compound	symmetry	method	result
LaBiO3	R-3	DFT-r2SCAN	occupation n_5d per La atom 1.2; centroid of the occupied La 5d PDOS (E_VBM = 0) -2.52 eV; occupation n_4f per La atom 0.2; centroid of the occupied La 4f PDOS (E_VBM = 0) -1.62 eV; occupation n_6s per Bi atom 1.7; centroid of the occupied Bi 6s PDOS (E_VBM = 0) -8.13 eV
Zr5HfN4	C2/m, #12	DFT-r2SCAN	occupation n_5d per Hf atom 2.3; occupied Hf 5d band center relative to the Fermi level -4.36 eV; occupation n_4d per Zr atom 2.7; occupied Zr 4d band center relative to the Fermi level -2.50 eV; occupation n_2p per N atom 4.1; occupied N 2p band center relative to the Fermi level -5.18 eV
Cs2S	Pnma	r2SCAN+rVV10	occupation n_5p per Cs atom 5.9; centroid of the occupied Cs 5p PDOS (E_VBM = 0) -8.47 eV; occupation n_3p per S atom 5.4; centroid of the occupied S 3p PDOS (E_VBM = 0) -0.41 eV
AlGa6La2	P-3m1, #164	DFT-r2SCAN	occupation n_4p per Ga atom 2.0; occupied Ga 4p band center relative to the Fermi level -3.19 eV; occupation n_3p per Al atom 2.0; occupied Al 3p band center relative to the Fermi level -3.72 eV